Compound & Space group & Functional & Result & experimental value \\
\hline
Ga8O11F2 & C2/m & r2SCAN+rVV10 & crystallographic density D_x 5.26 g cm⁻³; decomposition energy ΔE_d (compound minus competing phases) 50 meV/atom; cohesive energy per atom 4.89 eV/atom & - \\
tungsten trioxide & P6/m & r2SCAN+U & crystallographic density D_x 6.73 g cm⁻³; decomposition energy ΔE_d (compound minus competing phases) 11 meV/atom & WO3 (α): density = 7.29 g/cm³ (theoretical (fully dense) density) \\
FeNi12Ga2Sb & I4/mmm & DFT (r2SCAN) & crystallographic density D_x 9.30 g cm⁻³; decomposition energy ΔE_d (compound minus competing phases) 19 meV/atom; cohesive energy per atom 4.48 eV/atom; N(E_F) 0.70 per eV per atom & - \\
Co3NiSi8 & Pm-3m & DFT (r2SCAN) & crystallographic density D_x 5.06 g cm⁻³; decomposition energy ΔE_d (compound minus competing phases) -10 meV/atom; cohesive energy per atom 5.10 eV/atom; N(E_F) 0.26 per eV per atom & - \\
Ga3BN4 & P1 & DFT (r2SCAN) & crystallographic density D_x 5.50 g cm⁻³; cohesive energy per atom 4.86 eV/atom & - \\
olivine-type Ca2SiSe4 & - & DFT (r2SCAN) & crystallographic density D_x 3.54 g cm⁻³; decomposition energy ΔE_d (compound minus competing phases) 1 meV/atom; cohesive energy per atom 4.26 eV/atom & - \\
LaAl44Si15 & P4/m & DFT (r2SCAN) & crystallographic density D_x 3.06 g cm⁻³; decomposition energy ΔE_d (compound minus competing phases) 190 meV/atom; cohesive energy per atom 3.71 eV/atom; N(E_F) 0.39 per eV per atom & - \\
Ca4Ni3O10 & P2_1/c & DFT (r2SCAN) & crystallographic density D_x 4.37 g cm⁻³; decomposition energy ΔE_d (compound minus competing phases) 27 meV/atom; cohesive energy per atom 5.03 eV/atom & - \\